CaPd2Au10 (space group Fmmm) was studied in DFT-r2SCAN, where its formation energy equals -0.2 eV/atom. Within r²SCAN+U, MgFe3P4O14 (space group P21/c) is found to have a formation energy of -2.3 eV/atom. Within DFT-r2SCAN, Rb2GdF6 (space group P-62m) is found to have a formation energy of -3.3 eV/atom. Within DFT-r2SCAN, YCo3P2 (yttrium cobalt phosphide) (space group Pmmn) is found to have a formation energy of -0.9 eV/atom. Na4CuO3 (space group Cc) was studied in DFT-r2SCAN, where its formation energy equals -1.3 eV/atom. Within DFT-r2SCAN, MgThSe3 (magnesium thorium selenide) (space group Cmcm) is found to have a formation energy of -1.8 eV/atom. Within DFT-r2SCAN, TiMn2As4 (titanium manganese arsenide) (space group C2/m) is found to have a formation energy of -0.5 eV/atom. Pd2GaTe3 (palladium gallium telluride) (space group P-3m1) was studied in r²SCAN+rVV10, where its formation energy equals -0.3 eV/atom. CsNa2TiBr6 (space group P1) was studied in r²SCAN+U+rVV10, where its formation energy equals -1.7 eV/atom. Within r²SCAN+rVV10, SrSnBi2 intermetallic (space group P4/mmm) is found to have a formation energy of -0.5 eV/atom. Within DFT-r2SCAN, MnNi4Pt4 intermetallic (space group I4/mmm) is found to have a formation energy of -0.2 eV/atom. Within DFT-r2SCAN, CsPuF5 (cesium plutonium fluoride) (space group C2/c) is found to have a formation energy of -3.6 eV/atom. Within DFT-r2SCAN, Ti6Nb2Mo intermetallic (space group P-3m1) is found to have a formation energy of 0.0 eV/atom. Within r²SCAN+rVV10, Ba4SiP4 (space group P42/nmc) is found to have a formation energy of -1.2 eV/atom. In experiments on MoCuO4 (P-1), the formation enthalpy is -1.63 eV/atom (298 K). MoCuO4-III was studied in DFT-r2SCAN, where its formation energy equals -1.6 eV/atom. YbMg2RuH8 (ytterbium magnesium ruthenium hydride) (space group P-3m1) was studied in DFT-r2SCAN, where its formation energy equals -0.5 eV/atom. HfTa2Pd9 intermetallic (space group I4/mmm) was studied in DFT-r2SCAN, where its formation energy equals -0.6 eV/atom. Within r²SCAN+rVV10, CsCaScBr6 (cesium calcium scandium bromide) (space group P312) is found to have a formation energy of -2.1 eV/atom. CsB3O5F2H2 (space group P21/c) was studied in DFT-r2SCAN, where its formation energy equals -2.4 eV/atom. Within r²SCAN+rVV10, FrCmSe4 (space group P4/nbm) is found to have a formation energy of -1.3 eV/atom. Within DFT-r2SCAN, Ca5As4P4 (space group C2/m) is found to have a formation energy of -1.0 eV/atom. Within DFT-r2SCAN, Ra2AcRuO6 (radium actinium ruthenium oxide) (space group C2/m) is found to have a formation energy of -2.5 eV/atom. Within DFT-r2SCAN, Hf2Zn intermetallic (space group I4/mcm) is found to have a formation energy of -0.2 eV/atom. Within r²SCAN+rVV10, Sr2CdBiAs (strontium cadmium bismuth arsenide) (space group Cmc21) is found to have a formation energy of -1.0 eV/atom. RbNa2NpCl6 (rubidium sodium neptunium chloride) (space group R3) was studied in r²SCAN+rVV10, where its formation energy equals -2.3 eV/atom. Nd2Rh2In intermetallic (space group P4/mbm) was studied in DFT-r2SCAN, where its formation energy equals -0.7 eV/atom. Within DFT-r2SCAN, TiV2Re3 (space group P4/mmm) is found to have a formation energy of -0.5 eV/atom. Within r²SCAN+rVV10, Cd5TeS4 (space group P3m1) is found to have a formation energy of -0.7 eV/atom. Within r²SCAN+rVV10, ReCs2O2Cl4 (space group I4/mmm) is found to have a formation energy of -1.8 eV/atom. Within DFT-r2SCAN, Mn2ZnN (manganese zinc nitride) (space group R3m) is found to have a formation energy of -0.4 eV/atom. V5W2Ir intermetallic (space group I4/mmm) was studied in DFT-r2SCAN, where its formation energy equals -0.3 eV/atom. Na2CrPuSe4 (sodium chromium plutonium selenide) (space group P2/m) was studied in DFT-r2SCAN, where its formation energy equals -1.4 eV/atom.